First-principles data

* Mg(SCN)2 (space group No. 12): TASK calculated smallest vertical gap minus fundamental gap at the TASK level 0.43 eV